compound; space group; functional; result
K2SmMoO4(PO4); Ibca, orthorhombic; DFT (r2SCAN); bulk modulus 56 GPa
Ti6In2CO; Fm-3m, cubic; DFT (r2SCAN); "interband ε2 (0.5 eV) 60; interband ε2 (0.75 eV) 41; interband ε2 (1 eV) 26; interband ε2 (1.25 eV) 21; interband ε2 (1.5 eV) 19; interband ε2 (2 eV) 23"
AgInSnSe4; I-4, tetragonal; r2SCAN+rVV10; "electron mass (in the ab plane) 0.14 m_e; electron mass (along c) 0.18 m_e"
Ti5Zn2Al; I4/mmm, tetragonal; DFT (r2SCAN); energy of formation -0.27 eV/atom
V2ZnGa; P4/mmm, tetragonal; DFT (r2SCAN); calculated band gap 0.00 eV
GaSbO3; Cc, monoclinic; DFT (r2SCAN); "shear modulus 39.2 GPa; Young's modulus 90.0 GPa; Poisson ratio 0.15; density 5.37 g/cm³; hydrostatic bulk modulus 31.8 GPa; universal anisotropy index 1.4"
ordered Sc3In0.5Ga0.5; P4/mmm, tetragonal; DFT (r2SCAN); net moment 0.48 μB/atom
Pb2LaSbO6; R-3, rhombohedral; DFT (r2SCAN); r2SCAN gap without the coupling 3.34 eV
BaRhPF; P4/nmm, tetragonal; DFT (r2SCAN); site moments (Rh) 0.30 μB
FeNiAl5; Amm2; DFT (r2SCAN); energy of formation -0.32 eV/atom
Ti19O30; P1; r2SCAN+U; "electron mass (at 11° from the normal to the bc plane) 20 m_e; electron mass (at 11° from b) 30 m_e"
CrNb2Se6; P-1, triclinic; r2SCAN+rVV10; "electrons per atom (filled shells, Cr 3d) 4.8; band centre from the Fermi level (filled shells, Cr 3d) -2.48 eV; electrons per atom (filled shells, Nb 4d) 4.0; electrons per atom (filled shells, Se 4p) 4.4; band centre from the Fermi level (filled shells, Se 4p) -3.23 eV"